Simulation summary

When the reactant complex of the gas-phase protolysis Rh(EtCp)(cod) + HCl → Rh(cod)Cl + EtCpH (singlet; EtCpH: 1-ethylcyclopentadiene, cod: 1,5-cyclooctadiene) is calculated with ωB97X-D3(BJ), the H-C distance (bond that the reaction forms) is 2.72 Å and the H-C Mayer bond order (bond that the reaction forms) is 0.00.

When the transition state of the gas-phase protolysis Mo(CH2CHCH2)4 + HI → Mo(CH2CHCH2)3I + CH3CHCH2 (singlet path, step 2 of 2) is calculated with ωB97X-D3(BJ), the H-C distance (bond that the reaction forms) is 1.10 Å and the H-C Mayer bond order (bond that the reaction forms) is 0.93.

We ran ωB97X-D3(BJ) on the transition state for the gas-phase protolysis reaction Si(CH₃)(OH)₃ + H₂O → Si(OH)₄ + CH₄ (on the singlet potential energy surface) and found that its H-C distance (forming bond) is 1.34 Å and its H-C Mayer bond order (forming bond) is 0.46.

We ran ωB97X-D3(BJ) on the transition state of the gas-phase protolysis PtH(CH3)(cod) + H2 → PtH2(cod) + CH4 (singlet path, step 1 of 2; cod: 1,5-cyclooctadiene) and found that its H-C distance (bond that the reaction forms) is 2.72 Å and its H-C Mayer bond order (bond that the reaction forms) is 0.00.

When the product complex of the gas-phase protolysis WH2Cp2 + HBr → WH2CpBr + CpH (singlet spin state) is calculated with ωB97X-D3(BJ), the H-C distance (bond that the reaction forms) is 1.10 Å and the H-C Mayer bond order (bond that the reaction forms) is 0.95.

We ran ωB97X-D3(BJ) on the transition state of the gas-phase protolysis Pt(CH3)2(cod) + CH3CH(CH3)OH → Pt(CH3CH(CH3)O)(CH3)(cod) + CH4 (singlet path; cod: 1,5-cyclooctadiene) and found that its H-C distance (forming bond) is 1.39 Å and its H-C Mayer bond order (forming bond) is 0.49.

When the transition state of the gas-phase protolysis Pt(CH3)2(cod) + HBr → Pt(CH3)(cod)Br + CH4 (singlet path; cod: 1,5-cyclooctadiene) is calculated with ωB97X-D3(BJ), the H-C distance (forming bond) is 1.42 Å and the H-C Mayer bond order (forming bond) is 0.37.

When the transition state for the gas-phase protolysis reaction Rh(CH₂CHCH₂)(CO)₂ + CH₃SH → Rh(CH₃S)(CO)₂ + CH₃CHCH₂ (on the singlet potential energy surface) is calculated with ωB97X-D3(BJ), the H-C distance (forming bond) is 1.43 Å and the H-C Mayer bond order (forming bond) is 0.43.

When the encounter complex of Al(CH₃)₃ and CH₃C(O)OH in the gas-phase protolysis yielding Al(CH₃C(O)O)(CH₃)₂ and CH₄ (singlet spin state) is calculated with ωB97X-D3(BJ), the H-C distance (bond that the reaction forms) is 1.93 Å and the H-C Mayer bond order (bond that the reaction forms) is 0.14.

When the entrance-channel complex of the gas-phase Ta(CH₃)(NH₂)₂Cl₂ + NH₃ → Ta(NH₂)₃Cl₂ + CH₄ protolysis (singlet spin state) is calculated with ωB97X-D3(BJ), the H-C distance (bond that the reaction forms) is 2.74 Å and the H-C Mayer bond order (bond that the reaction forms) is 0.00.

When the product complex of the gas-phase protolysis Cu(P(CH3)3)Cp + HCl → Cu(P(CH3)3)Cl + CpH (singlet spin state) is calculated with ωB97X-D3(BJ), the H-C distance (bond that the reaction forms) is 1.10 Å and the H-C Mayer bond order (bond that the reaction forms) is 0.91.

We ran ωB97X-D3(BJ) on the reactant complex of the gas-phase protolysis Al(CH3CH(CH3)O)(CH3)2 + CH3CH2OH → Al(CH3CH(CH3)O)(CH3CH2O)(CH3) + CH4 (singlet spin state) and found that its H-C distance (bond that the reaction forms) is 3.52 Å and its H-C Mayer bond order (bond that the reaction forms) is 0.00.

When the reactant complex of the gas-phase reaction Hf(CH3O)3Cp + SiH(OSiH3)3 → Hf(Si(OSiH3)3)(CH3O)3 + CpH (singlet; second reactant: a molecular model of a hydride; surface modeled: silica) is calculated with ωB97X-D3(BJ), the H-C distance (bond that the reaction forms) is 3.23 Å and the H-C Mayer bond order (bond that the reaction forms) is 0.00.

When the transition state for the gas-phase protolysis reaction Pt(CH₃)(NH₂)(CO)₂ + NH₃ → Pt(NH₂)₂(CO)₂ + CH₄ (on the singlet potential energy surface) is calculated with ωB97X-D3(BJ), the H-C distance (forming bond) is 1.57 Å and the H-C Mayer bond order (forming bond) is 0.43.

When the product complex of the gas-phase protolysis NiCp(NO) + HI → NiI(NO) + CpH (singlet) is calculated with ωB97X-D3(BJ) (remark: spin-contaminated), the H-C distance (bond that the reaction forms) is 1.10 Å and the H-C Mayer bond order (bond that the reaction forms) is 0.91.

When the transition state for the gas-phase protolysis reaction SiH₂ClCH₃ + H₂ → SiH₃Cl + CH₄ (on the singlet potential energy surface) is calculated with ωB97X-D3(BJ), the H-C distance (forming bond) is 1.31 Å and the H-C Mayer bond order (forming bond) is 0.41.

We ran ωB97X-D3(BJ) on the transition state of the gas-phase protolysis Co(EtCp)2 + HI → Co(EtCp)I + EtCpH (doublet path, step 1 of 2; EtCpH: 1-ethylcyclopentadiene) and found that its H-C distance (bond that the reaction forms) is 1.40 Å and its H-C Mayer bond order (bond that the reaction forms) is 0.40.

We ran ωB97X-D3(BJ) on the entrance-channel complex of the gas-phase Al(C₂H₅)₂(OH) + H₂O → Al(C₂H₅)(OH)₂ + C₂H₆ protolysis (singlet spin state) and found that its H-C distance (bond that the reaction forms) is 2.94 Å and its H-C Mayer bond order (bond that the reaction forms) is 0.00.